We ran DFT-r2SCAN on CaPd4Si2 (P42/mnm) and found that its reflectance at a wavelength of 450 nm is 54 %, its reflectance at a wavelength of 550 nm is 58 %, its reflectance at a wavelength of 633 nm is 65 % and its reflectance at a wavelength of 650 nm is 65 %.
We ran DFT-r2SCAN on Cu<sub>2</sub>NiS<sub>4</sub> (Imma, No. 74) and found that its reflectance at a wavelength of 450 nm is 48 %, its reflectance at a wavelength of 550 nm is 53 %, its reflectance at a wavelength of 633 nm is 53 % and its reflectance at a wavelength of 650 nm is 53 %.